Simulation summary

With r²SCAN, we obtain for the (110) surface of Bi$_2$SnZn in No. 122 (6.9 Å film) a surface energy γ of 0.41 J/m^2.
With r²SCAN, we obtain for the (010) surface of Sc$_4$BBrCl$_4$ in No. 12 (3.6 Å film) a surface energy γ of 0.78 J/m^2.
Calculations on the (101) surface of IrTa in No. 141 (10.6 Å film) with mBEEF (remark: doubtful: it includes the strain energy of another functional's geometry) yield a surface energy γ of 3.21 J/m^2.
With HSE, we obtain for the (11-20) surface of IrCo4Ni3 in P3m1 (6.3 Å film) (remark: doubtful: it includes the strain energy of another functional's geometry) a surface energy γ of 1.96 J/m^2.
Calculations on the (010) surface of Pd$_5$Pt$_2$Fe$_2$ in No. 12 (7.6 Å film) with HISS (remark: doubtful: it includes the strain energy of another functional's geometry) yield a surface energy γ of 1.55 J/m^2.
Calculations on the (110) surface of ZnCa in No. 221 (10.2 Å film) with r²SCAN yield a surface energy γ of 0.72 J/m^2.
Calculations on the (001) surface of InCu$_4$Pd$_7$ in No. 2 (13.2 Å film) with HSE (remark: doubtful: it includes the strain energy of another functional's geometry) yield a surface energy γ of 1.30 J/m^2.
With HSE, we obtain for the (100) surface of Nb$_5$Ta$_4$ in No. 139 (9.8 Å film) (remark: doubtful: it includes the strain energy of another functional's geometry) a surface energy γ of 2.47 J/m^2.
With GGA-PBEsol, we obtain for the (11$\bar{2}$0) surface of PtSrSb in No. 187 (4.5 Å film) a surface energy γ of 0.79 J/m^2.
Calculations on the (110) surface of Mo3Cr in P4/mmm (4.3 Å film) with PET-OMat-S (machine-learned potential) yield a surface energy γ of 2.63 J/m^2.
With HSE12s, we obtain for the (110) surface of CuCo$_4$Sc$_5$ in No. 123 (8.7 Å film) (remark: doubtful: it includes the strain energy of another functional's geometry) a surface energy γ of 1.95 J/m^2.
Calculations on the (110) surface of cubic boron arsenide in No. 216 (6.8 Å film) with LAK (remark: doubtful: it includes the strain energy of another functional's geometry) yield a surface energy γ of 1.59 J/m^2.
With r²SCAN, we obtain for the (010) surface of Mg2Ta2O7 in P-1 (5.1 Å film) a surface energy γ of 0.94 J/m^2.
Calculations on the (10-10) surface of K2UF6 in P-62m (11.3 Å film) with HSE (remark: doubtful: it includes the strain energy of another functional's geometry) yield a surface energy γ of 0.29 J/m^2.
Calculations on the (110) surface of Cu$_2$FeSc$_8$ in No. 12 (13.4 Å film) with BEEF-vdW (remark: doubtful: it includes the strain energy of another functional's geometry) yield a surface energy γ of 1.39 J/m^2.
With GGA-PBEsol, we obtain for the (11$\bar{2}$0) surface of SnSi$_3$C$_2$Ge$_2$ in No. 156 (9.0 Å film) a surface energy γ of 0.77 J/m^2.
Calculations on the (010) surface of GeSiN$_2$O in No. 9 (5.6 Å film) with MACE-MPA-0 (machine-learned potential) yield a surface energy γ of 1.66 J/m^2.
Calculations on the (001) surface of barium titanate in No. 11 (12.6 Å film) with GGA-PBEsol yield a surface energy γ of 0.38 J/m^2.
Calculations on the (010) surface of double perovskite PtZnLa$_2$O$_6$ (11.4 Å film) with rMS-RPBEl (remark: doubtful: it includes the strain energy of another functional's geometry) yield a surface energy γ of 1.12 J/m^2.
Calculations on the (100) surface of TaIr2Cu in I4/mmm (5.9 Å film) with GGA-PBEsol yield a surface energy γ of 3.14 J/m^2.
Calculations on the (10$\bar{1}$0) surface of Sn$_2$Pb$_2$S$_3$Se in No. 166 (3.6 Å film) with DFT-LDA (remark: doubtful: it includes the strain energy of another functional's geometry) yield a surface energy γ of 0.55 J/m^2.
With GGA-PBEsol, we obtain for the (11$\bar{2}$0) surface of AlCoIr$_2$ in No. 156 (4.1 Å film) a surface energy γ of 2.68 J/m^2.
With WC, we obtain for the (100) surface of NiCu2Al in I-4m2 (3.6 Å film) (remark: doubtful: it includes the strain energy of another functional's geometry) a surface energy γ of 1.90 J/m^2.
With HSE, we obtain for the (11$\bar{2}$0) surface of NiAs-type titanium monoselenide (10.1 Å film) (remark: doubtful: it includes the strain energy of another functional's geometry) a surface energy γ of 0.89 J/m^2.